{"compound": "4H-silicon carbide", "space_group": "P6_3mc, #186", "system": "Y_Si, 4H polytype, charge 0, spin 1/2, on the quasi-cubic site of Si, about Cs symmetry, nucleus: C with 4 Si at 1.86 to 1.90 Å, 2.72 Å from the atom with the most spin, mean of 2 alike", "method": "HSE06", "principal ¹³C hyperfine value (smallest in size) [MHz]": 7.17, "principal ¹³C hyperfine value (middle in size) [MHz]": 7.32, "principal ¹³C hyperfine value (largest in size) [MHz]": 27.8, "core-polarization part of the isotropic ¹³C hyperfine coupling [MHz]": -7.27}
{"compound": "cubic diamond (carbon)", "system": "H_i-V_C, charge -2, spin 1/2, about Cs symmetry, nucleus: C with 4 C at 1.48 to 1.55 Å, 1.48 Å from the atom with the most spin, mean of 2 alike, the lower in isotropic coupling's size of 2 such", "method": "HSE06", "principal ¹³C hyperfine value (smallest in size) [MHz]": -12.8, "principal ¹³C hyperfine value (middle in size) [MHz]": -15.2, "principal ¹³C hyperfine value (largest in size) [MHz]": -15.6, "core-polarization part of the isotropic ¹³C hyperfine coupling [MHz]": 1.79}